{"formula": "Mo₂RuNi", "sg": "I4/mmm, #139", "xc": "DFT (PBEsol)", "ρ(300 K) [μΩ-cm]": 9.4}
{"formula": "Ca₂Pd₂Si", "sg": "Immm, #71", "case": "lattice parameters set to La₂Pd₂Si values", "xc": "DFT (PBEsol)", "ρ(300 K) [μΩ-cm]": 20.8}
{"formula": "IrSi₂", "sg": "Cmce, #64", "xc": "DFT (PBEsol)", "ρ(300 K) [μΩ-cm]": 15.5}
{"formula": "TiMoRu₃Co₃", "sg": "P4mm, #99", "xc": "DFT (PBEsol)", "ρ(300 K) [μΩ-cm]": 30.4}
{"formula": "YPdAg₄", "sg": "F4̄3m, #216", "case": "lattice parameters set to CaPdAg₄ values", "xc": "r2SCAN meta-GGA", "ρ(300 K) [μΩ-cm]": 37.6}
{"formula": "CaNi₄AsP₂", "sg": "P4/mmm, #123", "xc": "r2SCAN meta-GGA", "ρ(300 K) [μΩ-cm]": 22.2}
{"formula": "Pt₂CdCu", "sg": "P4mm, #99", "xc": "DFT (PBEsol)", "remark": "doubtful", "ρ(300 K) [μΩ-cm]": 6.2}
{"formula": "Au", "sg": "Fm-3m", "case": "+3% biaxial strain in the (111) plane", "expt.": "unstrained Au (Fm-3m): resistivity = 2.35 μΩ cm (DC)", "xc": "DFT (PBEsol)", "ρ(300 K) [μΩ-cm]": 2.7}
{"formula": "Li₂AuGe", "sg": "F4̄3m, #216", "xc": "DFT (PBEsol)", "ρ(300 K) [μΩ-cm]": 12.1}
{"formula": "Ta₂W₄Nb", "sg": "R3̄m, #166", "xc": "r2SCAN meta-GGA", "ρ(300 K) [μΩ-cm]": 7.1}
{"formula": "TaZnAl₂", "sg": "I4̄m2, #119", "xc": "r2SCAN meta-GGA", "ρ(300 K) [μΩ-cm]": 13.2}
{"formula": "A15 Mo3Sn", "sg": "Pm-3n", "xc": "DFT (PBEsol)", "ρ(300 K) [μΩ-cm]": 17.3}
{"formula": "BaIrRhC2", "sg": "I-4m2", "xc": "DFT (PBEsol)", "ρ(300 K) [μΩ-cm]": 27.1}
{"formula": "Ca₂RuZn₃", "sg": "R3̄m, #166", "xc": "r2SCAN meta-GGA", "ρ(300 K) [μΩ-cm]": 41.0}
{"formula": "CaZn₃Ge", "sg": "I4mm, #107", "xc": "r2SCAN meta-GGA", "remark": "doubtful: it relaxed to a cell whose proportions differ from the given one's by over 8%", "ρ(300 K) [μΩ-cm]": 13.8}
{"formula": "Ti₃Cu", "sg": "Pm3̄n, #223", "case": "lattice parameters set to Ti₃Pd values", "xc": "DFT (PBEsol)", "ρ(300 K) [μΩ-cm]": 55.4}
{"formula": "RhIr₃", "sg": "Cmmm, #65", "xc": "DFT (PBEsol)", "ρ(300 K) [μΩ-cm]": 5.1}
{"formula": "Lu₃Zr", "sg": "Pm3̄m, #221", "xc": "DFT (PBEsol)", "ρ(300 K) [μΩ-cm]": 57.1}
{"formula": "TiRhZn", "sg": "P4mm", "xc": "r2SCAN meta-GGA", "ρ(300 K) [μΩ-cm]": 55.2}
{"formula": "Nb₅V₂", "sg": "R3̄m, #166", "xc": "DFT (PBEsol)", "ρ(300 K) [μΩ-cm]": 34.7}
{"formula": "TaMoB2", "sg": "Amm2", "xc": "DFT (PBEsol)", "ρ(300 K) [μΩ-cm]": 14.2}
{"formula": "ScPt₂Zn₂Ga₂", "sg": "R3̄m, #166", "xc": "DFT (PBEsol)", "ρ(300 K) [μΩ-cm]": 16.7}
{"formula": "Ta₆RuCo", "sg": "Pm3̄, #200", "xc": "DFT (PBEsol)", "ρ(300 K) [μΩ-cm]": 31.3}
{"formula": "Y₃GaN", "sg": "Pm3̄m, #221", "xc": "r2SCAN meta-GGA", "ρ(300 K) [μΩ-cm]": 27.1}
{"formula": "ZnV₄GaC₂", "sg": "P6̄m2, #187", "case": "lattice parameters set to MgV₄GaC₂ values", "xc": "r2SCAN meta-GGA", "ρ(300 K) [μΩ-cm]": 52.8}
{"formula": "ZrCuGa", "sg": "P6̄m2, #187", "xc": "r2SCAN meta-GGA", "ρ(300 K) [μΩ-cm]": 30.2}
{"formula": "ScO", "sg": "P6₃/mmc, #194", "xc": "DFT (PBEsol)", "ρ(300 K) [μΩ-cm]": 20.3}
{"formula": "CaCuZn₂", "sg": "R3m, #160", "xc": "r2SCAN meta-GGA", "ρ(300 K) [μΩ-cm]": 11.6}
{"formula": "MgZr₂C", "sg": "R3̄m, #166", "case": "lattice parameters set to MgTi₂C values", "xc": "DFT (PBEsol)", "ρ(300 K) [μΩ-cm]": 15.0}
{"formula": "dhcp Pd", "sg": "P6₃/mmc, #194", "expt.": "Pd (Fm-3m): resistivity = 10.8 μΩ cm (bulk value)", "xc": "r2SCAN meta-GGA", "ρ(300 K) [μΩ-cm]": 19.1}
{"formula": "Sr2ZnAl3", "sg": "Cm", "xc": "DFT (PBEsol)", "ρ(300 K) [μΩ-cm]": 35.7}
{"formula": "Mg₂ScAu", "sg": "P4mm, #99", "xc": "r2SCAN meta-GGA", "ρ(300 K) [μΩ-cm]": 17.2}